First-principles data

crystal  space group  functional  ΔE_f [eV/atom]
CaRu2P2  I4/mmm  r2SCAN  -1.0
Zr2BI2  R-3m  rev-vdW-DF2  -0.9
Cu2Hf5S12  R-3m  r2SCAN  -1.5
BaLa2Rh3Si3  Pmmn  r2SCAN+rVV10  -0.9
Cs2TiO3  Cmcm  r2SCAN+rVV10  -2.7
ZnCrO4  Cmcm  r2SCAN  -1.8
La2GdAcO6  P2_1  r2SCAN  -3.6
CsTa3Se6  P-62m  PBE  -1.0
Sr2HfO4  Pbca  r2SCAN  -3.4
SrBe2N2  I4/mcm  r2SCAN+rVV10  -1.3
Rb2SnO3  Cmcm  r2SCAN  -1.8
LiSbO2  C2/c  optB86b-vdW  -1.7
RbAcMo2O8  I-4  PBEsol  -2.5
Hf2CO2  P-3m1  r2SCAN  -2.5
AcRh3B  Pm-3m  r2SCAN  -0.6
CsBaBiF6  P2_1/m  r2SCAN  -3.2